a-ZrO<sub>2</sub>/a-Al<sub>2</sub>O<sub>3</sub> stack, Al atom (bonded to 5 O at 1.83 to 1.95 Å; 4.4 Å from the defect's centre; 1.0 Å into the amorphous Al2O3 from the interface) at interstitial H (charge +1; 2.2 Å into the amorphous Al2O3 from the interface) in a stack by r2SCAN ΔSCF on HSE06 geometries (remark: atoms' shifts narrowly missed their lab check; one small model of the interface; includes a wider rearrangement of the stack; the frozen core made Al's shifts 12% off in test molecules) -> core-level Al 2p binding-energy shift (relative to the mean line inside the amorphous Al2O3 without the defect) 0.39 eV
α-aluminium oxide, In<sub>Al</sub>, charge 0, atom: Al with 6 O at 1.86 to 1.96 Å, 3.7 Å from the defect by r2SCAN ΔSCF (remark: such values missed their lab check, which had only other elements) -> core-level Al 2p binding-energy shift (relative to the perfect crystal) 0.06 eV, initial-state part of the Al 2p shift (relative to the perfect crystal) 0.07 eV, final-state (screening) part of the Al 2p shift (relative to the perfect crystal) -0.01 eV
wurtzite aluminum nitride (#186), Si<sub>N</sub>, charge -1, atom: Al with 3 N at 1.89 to 1.90 Å and 1 Si at 2.19 Å, 2.2 Å from the defect by HSE06 ΔSCF on r2SCAN geometries (remark: such values missed their lab check, which had only other elements) -> core-level Al 2p binding-energy shift (relative to the perfect crystal) -1.53 eV
a-Al<sub>2</sub>O<sub>3</sub>/a-SiO<sub>2</sub> stack, Al atom (bonded to 4 O at 1.70 to 1.85 Å; 4.4 Å from the defect's centre; 1.2 Å into the amorphous Al2O3 from the interface) at interstitial H (charge +1; 0.4 Å into the amorphous Al2O3 from the interface) in a stack by r2SCAN ΔSCF on HSE06 geometries (remark: atoms' shifts narrowly missed their lab check; one small model of the interface; the frozen core made Al's shifts 12% off in test molecules) -> core-level Al 2p binding-energy shift (relative to the mean line inside the amorphous Al2O3 without the defect) 0.68 eV
Al<sub>2</sub>O<sub>3</sub>-covered Al<sub>0.25</sub>Ga<sub>0.75</sub>N(0001), Al atom (bonded to 2 O at 1.78 to 1.87 Å and 2 N at 1.79 to 1.85 Å; 1.7 Å from the defect's centre; 0.7 Å into the amorphous Al2O3 from the interface at the N face (000-1) of Al0.25Ga0.75N) at an O vacancy (charge 0; 1.1 Å into the amorphous Al2O3 from the interface at the N face (000-1) of Al0.25Ga0.75N) in a stack by PBEsol ΔSCF on HSE06 geometries (remark: atoms' shifts narrowly missed their lab check; one small model of the interface; the glass has partly ordered; atoms move off their sites; the frozen core made Al's shifts 12% off in test molecules) -> core-level Al 2p binding-energy shift (relative to the same atom without the defect) -0.83 eV, initial-state part of the Al 2p shift (relative to the same atom without the defect) -0.67 eV, final-state (screening) part of the Al 2p shift (relative to the same atom without the defect) -0.16 eV
InGaZnO<sub>4</sub> (IGZO) (#10), Al<sub>Zn</sub>–Al<sub>Ga</sub> center, Ga and Zn ordered in rows, charge +1, atom: Al with 5 O at 1.82 to 2.06 Å, part of the defect by PBEsol ΔSCF on r2SCAN geometries (remark: such values missed their lab check, which had only other elements) -> core-level Al 2p binding-energy shift (relative to Al on Ga's site at charge 0) 0.45 eV